Computed values

crystal & system & theory & remark & result \\
\hline
bare Ru(0001) & reaction RuCp2 → C10H9Ru* + H* (by C-H scission; RuCp2 = bis(cyclopentadienyl)ruthenium), 1.01 nm² cell & RPBE//r²SCAN+rVV10 & r2SCAN+rVV10 missed its lab check on barriers; a higher saddle may lie on the way & transition-state energy relative to the separated reactants 0.78 eV \\
interstitial H in amorphous InGaZnO4 of low density (4.75 g/cm³) & charge 0, with H bonded to Zn at 1.76 Å, Zn at 1.78 Å, and 2.26 Å from the nearest O & r2SCAN meta-GGA & a learned potential made the glass & net Bader charge of H -0.20 e \\
gas-phase dissociative ionization e⁻ + Co(CO)2(NO)(CNMe) → Co(CO)2(NO) + CNMe⁺ + 2 e⁻ & CNMe: methyl isocyanide & PBE0-D3(BJ)//ωB97X-D3(BJ) & not checked against measurements & thermodynamic threshold (T = 0 K) 12.79 eV \\
aqueous [Pt(OH)4]²⁻ & square planar, singlet & ωB97M-V/SMD//B3LYP-D4 with no outer waters & - & IAO net charge q(Pt) 0.78 e; average IAO charge per hydroxide ligand -0.69 e; IAO charge on the most positive H 0.364 e \\
anti-rutile Ti$_{2}$N & r2SCAN-optimized geometry & r²SCAN + Boltzmann transport with a constant relaxation time & this method missed its lab check on Hall coefficients for a constant mean free path; so anisotropic that a polycrystal's value can lie far from the mean & ordinary R$_{H}$ at 295 K (H ∥ a, low-field limit, negative if electron-like) -2.85 ×10⁻¹⁰ m³/C; low-field ordinary R$_{H}$ (295 K, H ∥ c) 14.2 ×10⁻¹⁰ m³/C; orientationally averaged weak-field ordinary Hall coefficient at 295 K 2.84 ×10⁻¹⁰ m³/C \\
Al(CH$_{3}$)$_{3}$(ads) on (Al,Ni)-terminated NiAl(110) with Cl preadsorbed at 7.5 nm⁻² & supercell area of 0.94 nm² & rev-vdW-DF2 & this method missed its lab check on clean surfaces; it binds differently on the clean surface & shift in adsorption energy vs. the clean surface (positive if weaker) 0.34 eV \\
beta-Si$_{3}$N$_{4}$ & $\mathrm{Fe_{i}}$, total spin moment of 2 μB in the -2 charge state and 1 μB in the -3 charge state & HSE06 hybrid DFT & the same atoms are lower as another defect; may be a broken-symmetry spin state; such energies were too low in their lab check & vertical excitation energy from the defect level to the CBM, initial charge state -3 1.04 eV; vertical emission energy for recombination of a valence band hole with the defect in charge state -3 4.73 eV \\
SnO$_{2}$ (tetragonal, P42/mnm) with 2.08% S occupancy of the O site (1.1×10²¹ cm⁻³) & periodic array of neutral dopants, at the undoped r2SCAN lattice, site symmetry m, no spin-orbit coupling & r2SCAN meta-GGA & not checked against measurements; another form is close in energy, and other methods may prefer it; the valence band edge is ill-defined & calculated mean energy of the S p level in the gap (above the valence band edge) 0.31 eV; calculated bottom of the S p level in the gap (above the valence band edge) 0.27 eV; calculated top of the S p level in the gap (above the valence band edge) 0.34 eV; occupation of the in-gap S p state 100 %; share on S of the S p level in the gap 45 % \\
the aqueous cleavage of the Si-O bond of Si(OSiH3)3-OH (a cluster model of SiO2) by water & 3 further explicit waters, in pure water, associative path & ωB97M-V/SMD//B3LYP-D4 & this method missed its lab check & gas-phase electronic contribution to the activation free energy at 25 °C 6.2 kJ mol⁻¹; continuum solvation component of the Gibbs free energy barrier at 25 °C 7.6 kJ mol⁻¹; zero-point vibrational energy (ZPVE) contribution to the Gibbs energy of activation at 25 °C 14.4 kJ mol⁻¹; thermal contribution to the activation enthalpy (excluding zero-point energy) at 25 °C -6.7 kJ mol⁻¹; activation entropy term −TΔS‡ at 25 °C 60.2 kJ mol⁻¹ \\
adsorbed B$_{2}$H$_{6}$ on bare Cu(111) & molecularly adsorbed at 1.14 per nm² & RPBE & the same calculation in r2SCAN+rVV10 missed its lab check & adsorption energy (negative if bound) -0.01 eV \\
the gas-phase reaction [ZnH(OEt)]2 → 2 ZnH(OEt) & - & r²SCAN-D4//PBE0-D3(BJ) & not checked against measurements & dissociation enthalpy at 298 K 163.7 kJ mol⁻¹ \\
surface reaction RuF5(ads) + SiI3(ads) → RuF4(ads) + SiFI3(ads) on the Ru/Si-terminated (110) surface of CsCl-type RuSi & - & r²SCAN+rVV10//rev-vdW-DF2 & the same calculation in rev-vdW-DF2 missed its lab check; only an estimate, as no saddle converged; further bonds break past the saddle & ΔE‡ from the separately adsorbed reactants 0.72 eV \\